non-crystalline In-Ga oxide of metal composition In:Ga = 2:1, O atom (bonded to 2 In and 1 Ga; 3.98 Å from the defect) at an O vacancy holding one H (charge +1; as H on metal; the missing O was bonded to 4 In; nearest metals In at 2.2 Å, In at 2.2 Å, In at 2.4 Å, In at 2.6 Å and In at 3.6 Å) by r2SCAN (remark: not checked against measurements; a learned potential made the glass; without the cell's charged background, about 0.2 eV higher per unit of positive charge; with the core hole its sign may differ) -> initial-state O 1s binding energy relative to the average for oxygen in the defect-free film -0.51 eV, O 1s BE shift (initial state only, same atom, defective minus pristine) 0.07 eV
NiCl2(g) + SiH4(g) → Ni(s) + SiCl2(g) + 2 H2(g) by ωB97M(2) with measured sublimation enthalpies (remark: the same calculation in ωB97M-V missed its lab check) -> reaction enthalpy at 298 K -1.07 eV
regular As–As bond with a single additional H atom, near the Al2O3/As-terminated GaAs(001) interface, 1.0 Å into the GaAs from interface 1, the upper As-terminated (001) face of GaAs against Al2O3 by HSE06 (remark: one site in one model) -> integrated spin density in charge state -1 0.00 μB, shortest bond length of the H atom, to As, charge state -1 1.522 angstrom, IAO partial charge on H (charge state -1) 0.00 e
sinoite (Si2N2O), Al incorporated on the Si sublattice next to B incorporated on the Si sublattice (Al(Si)–B(Si)), charge +1, spin 3/2, about C1 symmetry, nucleus: O with 2 Si at 1.60 to 1.64 Å, 4.62 Å from the atom with the most spin by HSE06 -> principal component of A(¹⁷O) with the smallest absolute value -2.08 MHz, ¹⁷O HFC principal value Aii (second largest in magnitude) -2.13 MHz, principal component of A(¹⁷O) with the largest absolute value -7.49 MHz, core-polarisation term of the isotropic ¹⁷O HFCC 1.35 MHz
hydroxylated wurtzite ZnO(0001), with 5.6 bridging OH per nm², ordered monolayer of the silanetriol C4H12O3Si (O-H* + R-Si(OH)3 → O-Si(OH)2R* + H2O, R = butyl), 3.7 molecules per nm², 2 per cell by optB88-vdW on rev-vdW-DF2 geometries (remark: this kind of calculation missed its lab check; the polar slab has an unscreened field; such changes were mostly too negative; the silanes aren't cross-linked; protons moved, so the layer isn't quite the equation's product; includes a rearrangement of the surface) -> coating-induced vacuum level shift without band bending 2.07 eV
In-Ga-Zn oxide (amorphous, 1:4:1 metal atomic ratio), Ga atom (bonded to 4 O; 3.08 Å from the defect) at an O vacancy holding one H (charge +1; as H on metal; the missing O was bonded to 1 In and 2 Ga; nearest metals Ga at 2.0 Å, In at 2.1 Å, Ga at 2.2 Å, Ga at 3.1 Å and In at 3.6 Å) by r2SCAN (remark: such values missed their lab check; a learned potential made the glass) -> gallium-71 quadrupolar coupling C_Q 21.6 MHz, ηQ 0.22
In-Ga-Zn oxide (amorphous, 10:1:1 metal atomic ratio), O atom (bonded to 4 In at 2.12 to 2.26 Å), defect-free, quenched sample 7 by r²SCAN with semicore states (remark: such values missed their lab check; a learned potential made the glass) -> C_Q (e²qQ/h) of ¹⁷O 1.80 MHz
W2C [P-31m], Ga migration by the vacancy mechanism, on W's site, paired with a vacancy of W by optB86b-vdW on r²SCAN geometries (remark: not checked against measurements) -> solute–vacancy binding energy (positive = attractive) 0.72 eV
amorphous In-Ga-Zn oxide (In:Ga:Zn = 5:1:6), O atom (bonded to 1 In, 1 Ga and 2 Zn at 1.85 to 2.14 Å), defect-free, quenched sample 7 by LAK on r²SCAN geometries (remark: such values missed their lab check; a learned potential made the glass; the sign means little, as η is near 1) -> C_Q (e²qQ/h) of ¹⁷O -1.60 MHz
C [Fd-3m], Sn at a substitutional site next to an interstitial H atom (Sn(C)–H(i)), in its lowest form at each charge by r2SCAN (remark: the pair may not be bound) -> lowest principal elastic dipole moment at charge -1 and EF = Ev (positive sign: defect expands the lattice) 43.5 eV, intermediate principal value of the force dipole tensor (elastic dipole, positive for dilation of the crystal) in the -1 charge state, EF at the valence band top 55.2 eV, maximum eigenvalue of the elastic dipole tensor Pij for q = -1 and EF = E_VBM (positive = expansive) 89.5 eV
GaN(10-10), with one NH2 on each top Ga and one H on each top N, band of the antisymmetric N-H stretch of hydrogen-bonded NH2 bonded to Ga (one mode per cell) at the reacting site after the step N-H* + SiMe3(NMe2) → N-SiMe3* + HNMe2, 1.0 nm² cell by PBEsol (remark: another conformer than in r2SCAN+rVV10; the product may have lower forms) -> vibrational frequency in the harmonic approximation 3436 cm⁻¹
gaseous AlMe2(tBu), name: (tert-butyl)dimethylaluminium by binary-encounter-Bethe (BEB) theory on G0W0 levels//ωB97X-D3(BJ) (remark: not checked against measurements) -> total electron impact ionisation cross-section at 10 eV 0.208 Å², total electron impact ionisation cross-section at 12 eV 0.909 Å², total electron impact ionisation cross-section at 15 eV 3.25 Å², total electron impact ionisation cross-section at 20 eV 8.60 Å², total electron impact ionisation cross-section at 30 eV 15.9 Å², total electron impact ionisation cross-section at 50 eV 21.3 Å²
Pt(111), with a quarter layer of O in fcc hollows (2×2), C atom (in C9H9O3Ru; bonded to O and Ru, and to Pt of the surface; C-O 1.17 Å, C-Ru 2.00 Å, C-surface Pt 2.04 Å) of the adsorbed product of the step Ru(dmbd)(CO)3 → C9H9O3Ru* + H* (Ru(dmbd)(CO)3 dissociates at a C-H bond of one of the diene's methyls; dmbd = 2,3-dimethylbutadiene), coverage 0.94 per nm² by r²SCAN on r²SCAN+rVV10 geometries (remark: the program warned about the relaxation's electronic state; the product may have lower forms) -> Bader charge on C in the ground state 0.94 e, Q_Bader of C (final state, incl. core-hole charge) 0.23 e, increase in the adsorbate's Bader electron population with the core hole (an overestimate of the charge transfer) 0.99
4H-SiC [P63mc], Be incorporated on the Si sublattice next to Ga incorporated on the Si sublattice (Be(Si)–Ga(Si)), in its lowest form at each charge by DD-r²SCAN (remark: the spin is unsure; the pair may not be bound; not checked against measurements) -> E(1-/2-) - E_VBM 1.12 eV, pressure coefficient of ε(-1/-2) − EV 1 meV/GPa, pressure coefficient of the depth of the (-1/-2) charge transition level below the conduction band edge 2 meV/GPa
non-crystalline Ta2O5 carrying 4.7 OH per nm² of surface, O atom (in C8H20N2OTa; bonded to H and Ta) of the adsorbed product of the step O-Ta(NtBu)(NEt2)2* + H2O → O-Ta(NtBu)(NEt2)(OH)* + HNEt2 (earlier: Ta(NtBu)(NEt2)3 binds at O-H and loses NEt2 as HNEt2), coverage 0.79 per nm² by r²SCAN ΔSCF on r²SCAN+rVV10 geometries (remark: not checked against measurements; one small patch, and a learned potential made the glass; the surface is metastable, as it has a lower form; the product may have lower forms) -> oxygen 1s core-electron binding energy shift (ΔCEBE) from O bonded to 2 H in gaseous H2O -2.95 eV, O 1s XPS shift due to initial-state effects, relative to O with 2 bonded H neighbors in H2O vapor 0.05 eV, final-state contribution to the O 1s core-level shift relative to O bonded to 2 H in gas-phase H2O -3.00 eV
gaseous Al(tBu)2, name: bis(tert-butyl)aluminium by binary-encounter-Bethe (BEB) theory on G0W0 levels//ωB97X-D3(BJ) (remark: not checked against measurements) -> total electron impact ionisation cross-section at 8 eV 0.252 Å², total electron impact ionisation cross-section at 10 eV 0.980 Å², total electron impact ionisation cross-section at 12 eV 2.00 Å², total electron impact ionisation cross-section at 15 eV 5.02 Å², total electron impact ionisation cross-section at 20 eV 11.6 Å², total electron impact ionisation cross-section at 30 eV 20.5 Å²